DFT results

[Stillinger-Weber (force field)] Cd4HgSeTe4 [I-4], +1.2% uniaxial strain along [110] (remark: without LO-TO splitting): highest phonon wavenumber at q = 0 (without LO–TO splitting) = 229 cm⁻¹
[vdW-DF-C09] LaIrIn3 [I4mm]: formation energy per atom = -0.3 eV atom⁻¹